ωB97M-V//ωB97X-D3(BJ) run on gas-phase dissociative ionization e⁻ + FeCpH → FeCp⁺ + H + 2 e⁻ (remark: not checked against measurements) finished: thermodynamic energy threshold E_thr at 0 K = 9.77 eV
B2GP-PLYP-D3(BJ)//ωB97X-D3(BJ) run on gas-phase dissociative electron attachment e⁻ + Mo(NtBu)2(NH2) → Mo(NtBu)(NH2) + NtBu⁻ (remark: not checked against measurements) finished: thermodynamic energy threshold E_thr at 0 K = 4.97 eV
r2SCAN-D4//ωB97X-D3(BJ) run on the gas-phase ion-pair formation e⁻ + SnH3(vinyl) → SnH3⁻ + C2H3⁺ + e⁻ (remark: not checked against measurements) finished: thermodynamic energy threshold E_thr at 0 K = 9.85 eV
CCSD(T)//ωB97X-D3(BJ) run on appearance of F⁺ from gaseous PdOF under electron impact (co-products: PdO + 2 e⁻) (remark: not checked against measurements) finished: thermodynamic energy threshold E_thr at 0 K = 21.24 eV
B2GP-PLYP-D3(BJ)//ωB97X-D3(BJ) run on gas-phase dissociative electron attachment e⁻ + Mo(NtBu)2H → Mo(NtBu)2 + H⁻ (remark: not checked against measurements; a ground state's spin is unsure) finished: thermodynamic energy threshold E_thr at 0 K = 2.68 eV
ωB97M-V//ωB97X-D3(BJ) run on appearance of Cl⁺ from gaseous GaCl(NH3) under electron impact (co-products: Ga(NH3) + 2 e⁻) (remark: not checked against measurements) finished: thermodynamic energy threshold E_thr at 0 K = 17.80 eV
PBE0-D3(BJ)//ωB97X-D3(BJ) run on reaction LaCl3(OH2)(g) + e⁻ → LaCl2(OH2)(g) + Cl⁻(g) (remark: not checked against measurements) finished: thermodynamic energy threshold E_thr at 0 K = 1.93 eV
r2SCAN-D4//ωB97X-D3(BJ) run on the gas-phase dissociative electron attachment e⁻ + Ir(OMe)3 → Ir(OMe)2 + OCH3⁻ (remark: not checked against measurements; a ground state's spin is unsure) finished: thermodynamic energy threshold E_thr at 0 K = 1.42 eV
CCSD(T)//ωB97X-D3(BJ) run on reaction CI3(g) + e⁻ → CI2⁻(g) + I(g) (remark: not checked against measurements) finished: thermodynamic energy threshold E_thr at 0 K = -0.38 eV
B2GP-PLYP-D3(BJ)//ωB97X-D3(BJ) run on H⁺ + CF3CHCCF3 + 2e⁻ channel in electron ionization of gaseous CF3CH=CHCF3, parent molecule: (E)-1,1,1,4,4,4-hexafluoro-2-butene (remark: this method's mean absolute error is over its lab check's limit) finished: thermodynamic energy threshold E_thr at 0 K = 18.45 eV
ωB97M-V//ωB97X-D3(BJ) run on gas-phase ion-pair formation e⁻ + WO2(OMe) → WO2⁻ + OCH3⁺ (rearranged) + e⁻ (remark: not checked against measurements) finished: thermodynamic energy threshold E_thr at 0 K = 9.85 eV
PBE0-D3(BJ)//ωB97X-D3(BJ) run on gas-phase dissociative ionization e⁻ + AlMe(tBu) → AlMe⁺ + tBu + 2 e⁻ (remark: not checked against measurements) finished: thermodynamic energy threshold E_thr at 0 K = 8.99 eV
ωB97M-V//ωB97X-D3(BJ) run on gas-phase DI channel e⁻ + WOCl3 → 2e⁻ + WCl3⁺ + O (remark: not checked against measurements; a ground state's spin is unsure) finished: thermodynamic energy threshold E_thr at 0 K = 15.17 eV
r2SCAN-D4//ωB97X-D3(BJ) run on the gas-phase dissociative ionization e⁻ + WOS2 → WS2⁺ + O + 2 e⁻ (remark: not checked against measurements) finished: thermodynamic energy threshold E_thr at 0 K = 14.73 eV
r2SCAN-D4//ωB97X-D3(BJ) run on H⁻ formation from gaseous SiHFBrI by electron-induced ion-pair dissociation, leaving SiFBrI⁺ (remark: not checked against measurements) finished: thermodynamic energy threshold E_thr at 0 K = 10.75 eV
B2GP-PLYP-D3(BJ)//ωB97X-D3(BJ) run on reaction ZnH2(g) + e⁻ → ZnH(g) + H⁻(g) (remark: not checked against measurements) finished: thermodynamic energy threshold E_thr at 0 K = 2.75 eV
PBE0-D3(BJ)//ωB97X-D3(BJ) run on gas-phase dissociative ionization e⁻ + ZnEt2(thf) → ZnEt2 + THF⁺ + 2 e⁻, thf: tetrahydrofuran (remark: not checked against measurements) finished: thermodynamic energy threshold E_thr at 0 K = 9.35 eV
PBE0-D3(BJ)//ωB97X-D3(BJ) run on gas-phase dissociative electron attachment e⁻ + TiCpF3 → TiCpF2 + F⁻ (remark: not checked against measurements) finished: thermodynamic energy threshold E_thr at 0 K = 1.96 eV
ωB97M-V//ωB97X-D3(BJ) run on gas-phase DI channel e⁻ + BaF2 → 2e⁻ + BaF⁺ + F (remark: not checked against measurements) finished: thermodynamic energy threshold E_thr at 0 K = 10.75 eV
ωB97M-V//ωB97X-D3(BJ) run on the gas-phase dissociative ionization e⁻ + NiH(acac) → NiH⁺ + acac + 2 e⁻, acac: acetylacetonato (remark: not checked against measurements) finished: thermodynamic energy threshold E_thr at 0 K = 12.03 eV
r2SCAN-D4//ωB97X-D3(BJ) run on the gas-phase dissociative electron attachment e⁻ + Si(SiCl3) → Si + SiCl3⁻ (remark: not checked against measurements) finished: thermodynamic energy threshold E_thr at 0 K = 0.02 eV
B2GP-PLYP-D3(BJ)//ωB97X-D3(BJ) run on gas-phase dissociative electron attachment e⁻ + MeSH → CH3⁻ + SH, parent molecule: methanethiol (remark: not checked against measurements) finished: thermodynamic energy threshold E_thr at 0 K = 3.07 eV
PBE0-D3(BJ)//ωB97X-D3(BJ) run on gas-phase DI channel e⁻ + GaH(AsH3) → 2e⁻ + Ga(AsH3)⁺ + H (remark: not checked against measurements) finished: thermodynamic energy threshold E_thr at 0 K = 8.13 eV
ωB97M-V//ωB97X-D3(BJ) run on gas-phase dissociative electron attachment e⁻ + GeH2(NHMe2) → GeH(NHMe2)⁻ (as loosely held pieces) + H (remark: not checked against measurements) finished: thermodynamic energy threshold E_thr at 0 K = 2.72 eV